* orthorhombic FeCoS2 (space group Pccm): r²SCAN+rVV10 crystallographic density Dx 4.22 g/cm^3, decomposition energy (negative if stable) 89 meV atom⁻¹, E_coh 4.45 eV atom⁻¹, density of states at the Fermi energy 0.23 per eV per atom
* hexagonal Fe3Ta2P (space group P63/mmc): r2SCAN magnetization M 0.00 μ_B/atom
* orthorhombic Ge2Te3 (space group F222): r²SCAN+rVV10 E_form -0.03 eV atom⁻¹
* tetragonal Sc2PaCe3 (space group I41/amd), without spin polarization: r2SCAN shear modulus 16 GPa, Young modulus 42 GPa
* orthorhombic MnCoF4 (space group Cmmm), transition: Curie: r²SCAN+U fit to orders paramagnetic Curie temperature θp by total-energy mapping of magnetic orders -75 K, width of the magnon spectrum from mapping the energies of magnetic orders onto a spin model 14 meV, magnon stiffness by total-energy mapping analysis 102 meV Å²
* monoclinic Nb2I7Cl (space group Cc): r²SCAN+D4 average volume per atom 36.4 A^3/atom
* monoclinic Ta3Hf2Mn2O13 (space group C2/m): PBE E_form -2.68 eV atom⁻¹
* monoclinic Sr7S2Br10 (space group Pm): r2SCAN average volume per atom 30.3 A^3/atom
* monoclinic Sr2Ge2F (space group C2/m): r2SCAN crystallographic density Dx 4.60 g/cm^3, E_coh 4.15 eV atom⁻¹, density of states at the Fermi energy 0.151 per eV per atom
* chalcopyrite GaAgSe2 (space group I-42d): r2SCAN E_form -0.54 eV atom⁻¹; vs experimental value: formation enthalpy -239.4 kJ/mol (298 K, EMF)
* tetragonal Ag2Cs2F9 (space group I-42m): r2SCAN average volume per atom 19.4 A^3/atom
* trigonal LaRb3F6 (space group P-3m1): r2SCAN theoretical electronic band gap 6.03 eV
* hexagonal Ir6Nb7B7 (space group P-6): PBE magnetization M 0.00 μ_B/atom
* La6Ir2Al (space group Immm): the learned potential PET-MAD, at its own relaxed structure and not DFT's MLIP-relaxed volume 29.39 A^3/atom, MLIP formation energy of the MLIP-relaxed structure -0.554 eV atom⁻¹, energy above hull after MLIP-only relaxation 36 meV atom⁻¹
* Rb13Fe4O17 (space group P1): HSE06 theoretical electronic band gap 1.79 eV
* cubic MoNi3Te4 (space group P-43m): r2SCAN average volume per atom 23.7 A^3/atom
* rhombohedral HfFeO3 (space group R-3): PBE largest site-resolved magnetic moment 3.41 μ_B, net magnetization 0.78 T, Fermi-level spin polarization magnitude 100 %, energy of the lowest non-ferromagnetic order relative to the ferromagnetic state 11 meV per magnetic atom
* triclinic Hf5Sc2O13 (space group P1): r2SCAN crystallographic density Dx 8.76 g/cm^3, decomposition energy (negative if stable) 45 meV atom⁻¹, E_coh 7.61 eV atom⁻¹
* tetragonal Ga5MnZr (space group P4/mmm): r2SCAN largest site-resolved magnetic moment 2.57 μ_B, net magnetization 0.00 T, Fermi-level spin polarization magnitude 0.0 %, energy of the lowest non-ferromagnetic order relative to the ferromagnetic state -81 meV per magnetic atom
* orthorhombic Zn4Pt4La3 (space group Immm): PBE magnetization M 0.00 μ_B/atom
* ReO3-type TiF3: PBE B0 102 GPa
* RbNaHg2Cl6 (space group Pmn21): r²SCAN+rVV10 magnetization M 0.00 μ_B/atom
* V3Tc2F15 (space group P1): r²SCAN+U crystallographic density Dx 3.44 g/cm^3, decomposition energy (negative if stable) 27 meV atom⁻¹, density of states at the Fermi energy 0.13 per eV per atom
* monoclinic Cr3Li4O8 (space group C2): r²SCAN+U magnetization M 0.40 μ_B/atom